* PdSeS (space group Pca2$_1$), temperature: 300: Boltzmann equation in PET-MAD (on a structure that the potential relaxed and DFT didn't) average phonon thermal conductivity at 300 K from Boltzmann transport with an ML potential 8.10 W/(m K), largest principal value of the lattice thermal conductivity tensor at 300 K (machine learning interatomic potential, phonon BTE) 13.30 W/(m K), κ$_L$ along the lowest-κ direction at 300 K (MLIP, BTE) 0.40 W/(m K), κ$_L$,max/κ$_L$,min at 300 K (MLIP, BTE) 35.54, average isotopically pure lattice thermal conductivity at 300 K (BTE, machine-learning potential) 8.30 W/(m K), phonon ⟨Γ/ω⟩ at 300 K (MLIP, BTE) 0.9 %
* Ba$_3$CaB$_8$S$_{16}$ (space group P422), temperature: 300: Boltzmann equation in PET-MAD, on a structure that the potential relaxed and DFT didn't average phonon thermal conductivity at 300 K from Boltzmann transport with an ML potential 5.82 W/(m K), largest principal value of the lattice thermal conductivity tensor at 300 K (machine learning interatomic potential, phonon BTE) 14.85 W/(m K), κ$_L$ along the lowest-κ direction at 300 K (MLIP, BTE) 1.31 W/(m K), κ$_L$,max/κ$_L$,min at 300 K (MLIP, BTE) 11.34, average isotopically pure lattice thermal conductivity at 300 K (BTE, machine-learning potential) 6.08 W/(m K), phonon ⟨Γ/ω⟩ at 300 K (MLIP, BTE) 1.7 %
* VRhZn$_2$ (space group F$\bar{4}$3m), temperature: 300: Boltzmann equation in PET-MAD, on a structure that the potential relaxed and DFT didn't average phonon thermal conductivity at 300 K from Boltzmann transport with an ML potential 2.53 W/(m K), largest principal value of the lattice thermal conductivity tensor at 300 K (machine learning interatomic potential, phonon BTE) 2.53 W/(m K), κ$_L$ along the lowest-κ direction at 300 K (MLIP, BTE) 2.53 W/(m K), κ$_L$,max/κ$_L$,min at 300 K (MLIP, BTE) 1.00, average isotopically pure lattice thermal conductivity at 300 K (BTE, machine-learning potential) 2.54 W/(m K), phonon ⟨Γ/ω⟩ at 300 K (MLIP, BTE) 6.9 %
* LaNbO4 (space group C2/c), temperature: 300: Boltzmann equation in PET-MAD, on a structure that the potential relaxed and DFT didn't average phonon thermal conductivity at 300 K from Boltzmann transport with an ML potential 3.19 W/(m K), largest principal value of the lattice thermal conductivity tensor at 300 K (machine learning interatomic potential, phonon BTE) 3.61 W/(m K), κ$_L$ along the lowest-κ direction at 300 K (MLIP, BTE) 2.43 W/(m K), κ$_L$,max/κ$_L$,min at 300 K (MLIP, BTE) 1.49, average isotopically pure lattice thermal conductivity at 300 K (BTE, machine-learning potential) 3.19 W/(m K), phonon ⟨Γ/ω⟩ at 300 K (MLIP, BTE) 3.2 %
* Sr$_3$Ir(CN)$_3$ (space group P6$_3$/m), temperature: 300: Boltzmann equation in PET-OMat, on a structure that the potential relaxed and DFT didn't average phonon thermal conductivity at 300 K from Boltzmann transport with an ML potential 1.42 W/(m K), average isotopically pure lattice thermal conductivity at 300 K (BTE, machine-learning potential) 1.42 W/(m K), phonon ⟨Γ/ω⟩ at 300 K (MLIP, BTE) 5.8 %, κ$_C$/(κ$_P$ + κ$_C$) at 300 K (phonon BTE, ML potential) 12 %, MLIP-BTE ratio of four-phonon to total scattering for heat-conducting modes at T = 300 K 23 %, phonon mean free path at 50% cumulative lattice thermal conductivity at 300 K (BTE, machine-learning potential) 19.8 nm
* OsSbP (space group Pmn2$_1$), temperature: 300: Boltzmann equation in PET-MAD, on a structure that the potential relaxed and DFT didn't average phonon thermal conductivity at 300 K from Boltzmann transport with an ML potential 28.97 W/(m K), largest principal value of the lattice thermal conductivity tensor at 300 K (machine learning interatomic potential, phonon BTE) 30.27 W/(m K), κ$_L$ along the lowest-κ direction at 300 K (MLIP, BTE) 26.46 W/(m K), κ$_L$,max/κ$_L$,min at 300 K (MLIP, BTE) 1.14, average isotopically pure lattice thermal conductivity at 300 K (BTE, machine-learning potential) 30.11 W/(m K), phonon ⟨Γ/ω⟩ at 300 K (MLIP, BTE) 0.4 %
* orthorhombic LaLuO$_3$, temperature: 300: Boltzmann equation in PET-OMat, on a structure that the potential relaxed and DFT didn't average phonon thermal conductivity at 300 K from Boltzmann transport with an ML potential 2.95 W/(m K), largest principal value of the lattice thermal conductivity tensor at 300 K (machine learning interatomic potential, phonon BTE) 3.29 W/(m K), κ$_L$ along the lowest-κ direction at 300 K (MLIP, BTE) 2.53 W/(m K), κ$_L$,max/κ$_L$,min at 300 K (MLIP, BTE) 1.30, average isotopically pure lattice thermal conductivity at 300 K (BTE, machine-learning potential) 2.95 W/(m K), phonon ⟨Γ/ω⟩ at 300 K (MLIP, BTE) 4.1 %
* Cd$_2$GeSiAs$_4$ (space group I$\bar{4}$), temperature: 300, grain: 50: Boltzmann equation in PET-MAD (on a structure that the potential relaxed and DFT didn't) average phonon thermal conductivity at 300 K from Boltzmann transport with an ML potential 7.90 W/(m K), largest principal value of the lattice thermal conductivity tensor at 300 K (machine learning interatomic potential, phonon BTE) 7.90 W/(m K), κ$_L$ along the lowest-κ direction at 300 K (MLIP, BTE) 7.80 W/(m K), κ$_L$,max/κ$_L$,min at 300 K (MLIP, BTE) 1.02, average isotopically pure lattice thermal conductivity at 300 K (BTE, machine-learning potential) 8.00 W/(m K), phonon ⟨Γ/ω⟩ at 300 K (MLIP, BTE) 1.0 %
* SrMg$_2$TeO$_6$ (space group C2/m), temperature: 300: Boltzmann equation in PET-MAD, on a structure that the potential relaxed and DFT didn't average phonon thermal conductivity at 300 K from Boltzmann transport with an ML potential 7.74 W/(m K), largest principal value of the lattice thermal conductivity tensor at 300 K (machine learning interatomic potential, phonon BTE) 9.98 W/(m K), κ$_L$ along the lowest-κ direction at 300 K (MLIP, BTE) 5.58 W/(m K), κ$_L$,max/κ$_L$,min at 300 K (MLIP, BTE) 1.79, average isotopically pure lattice thermal conductivity at 300 K (BTE, machine-learning potential) 7.86 W/(m K), phonon ⟨Γ/ω⟩ at 300 K (MLIP, BTE) 1.4 %
* KLaSe2 (space group Fd-3m), temperature: 300: Boltzmann equation in PET-MAD, on a structure that the potential relaxed and DFT didn't average phonon thermal conductivity at 300 K from Boltzmann transport with an ML potential 2.16 W/(m K), largest principal value of the lattice thermal conductivity tensor at 300 K (machine learning interatomic potential, phonon BTE) 2.16 W/(m K), κ$_L$ along the lowest-κ direction at 300 K (MLIP, BTE) 2.16 W/(m K), κ$_L$,max/κ$_L$,min at 300 K (MLIP, BTE) 1.00, average isotopically pure lattice thermal conductivity at 300 K (BTE, machine-learning potential) 2.19 W/(m K), phonon ⟨Γ/ω⟩ at 300 K (MLIP, BTE) 1.3 %
* Pd$_2$O$_3$F$_2$ (space group C2/m), temperature: 300: Boltzmann equation in PET-MAD, on a structure that the potential relaxed and DFT didn't average phonon thermal conductivity at 300 K from Boltzmann transport with an ML potential 20.44 W/(m K), largest principal value of the lattice thermal conductivity tensor at 300 K (machine learning interatomic potential, phonon BTE) 47.06 W/(m K), κ$_L$ along the lowest-κ direction at 300 K (MLIP, BTE) 5.18 W/(m K), κ$_L$,max/κ$_L$,min at 300 K (MLIP, BTE) 9.09, average isotopically pure lattice thermal conductivity at 300 K (BTE, machine-learning potential) 21.44 W/(m K), phonon ⟨Γ/ω⟩ at 300 K (MLIP, BTE) 0.7 %
* La$_2$GeI$_2$ (space group R$\bar{3}$m), temperature: 300: Boltzmann equation in PET-MAD, on a structure that the potential relaxed and DFT didn't average phonon thermal conductivity at 300 K from Boltzmann transport with an ML potential 3.06 W/(m K), largest principal value of the lattice thermal conductivity tensor at 300 K (machine learning interatomic potential, phonon BTE) 4.47 W/(m K), κ$_L$ along the lowest-κ direction at 300 K (MLIP, BTE) 0.24 W/(m K), κ$_L$,max/κ$_L$,min at 300 K (MLIP, BTE) 18.89, average isotopically pure lattice thermal conductivity at 300 K (BTE, machine-learning potential) 3.07 W/(m K), phonon ⟨Γ/ω⟩ at 300 K (MLIP, BTE) 1.3 %
* Cs$_4$ZnP$_2$ (space group R$\bar{3}$m), temperature: 300: Boltzmann equation in PET-MAD (on a structure that the potential relaxed and DFT didn't) average phonon thermal conductivity at 300 K from Boltzmann transport with an ML potential 0.60 W/(m K), largest principal value of the lattice thermal conductivity tensor at 300 K (machine learning interatomic potential, phonon BTE) 0.60 W/(m K), κ$_L$ along the lowest-κ direction at 300 K (MLIP, BTE) 0.50 W/(m K), κ$_L$,max/κ$_L$,min at 300 K (MLIP, BTE) 1.19, average isotopically pure lattice thermal conductivity at 300 K (BTE, machine-learning potential) 0.60 W/(m K), phonon ⟨Γ/ω⟩ at 300 K (MLIP, BTE) 4.9 %
* RbMgScF$_6$ (space group F$\bar{4}$3m), temperature: 300: Boltzmann equation in PET-MAD (on a structure that the potential relaxed and DFT didn't) average phonon thermal conductivity at 300 K from Boltzmann transport with an ML potential 4.30 W/(m K), largest principal value of the lattice thermal conductivity tensor at 300 K (machine learning interatomic potential, phonon BTE) 4.30 W/(m K), κ$_L$ along the lowest-κ direction at 300 K (MLIP, BTE) 4.30 W/(m K), κ$_L$,max/κ$_L$,min at 300 K (MLIP, BTE) 1.00, average isotopically pure lattice thermal conductivity at 300 K (BTE, machine-learning potential) 4.30 W/(m K), phonon ⟨Γ/ω⟩ at 300 K (MLIP, BTE) 2.4 %
* LaBiS$_3$ (space group P2$_1$/m), temperature: 300: Boltzmann equation in PET-MAD, on a structure that the potential relaxed and DFT didn't average phonon thermal conductivity at 300 K from Boltzmann transport with an ML potential 1.26 W/(m K), largest principal value of the lattice thermal conductivity tensor at 300 K (machine learning interatomic potential, phonon BTE) 1.92 W/(m K), κ$_L$ along the lowest-κ direction at 300 K (MLIP, BTE) 0.82 W/(m K), κ$_L$,max/κ$_L$,min at 300 K (MLIP, BTE) 2.34, average isotopically pure lattice thermal conductivity at 300 K (BTE, machine-learning potential) 1.26 W/(m K), phonon ⟨Γ/ω⟩ at 300 K (MLIP, BTE) 4.0 %
* CaHgSn$_2$O$_6$ (space group P2$_1$/m), temperature: 300: Boltzmann equation in PET-MAD, on a structure that the potential relaxed and DFT didn't average phonon thermal conductivity at 300 K from Boltzmann transport with an ML potential 3.54 W/(m K), largest principal value of the lattice thermal conductivity tensor at 300 K (machine learning interatomic potential, phonon BTE) 4.24 W/(m K), κ$_L$ along the lowest-κ direction at 300 K (MLIP, BTE) 3.00 W/(m K), κ$_L$,max/κ$_L$,min at 300 K (MLIP, BTE) 1.41, average isotopically pure lattice thermal conductivity at 300 K (BTE, machine-learning potential) 3.57 W/(m K), phonon ⟨Γ/ω⟩ at 300 K (MLIP, BTE) 2.2 %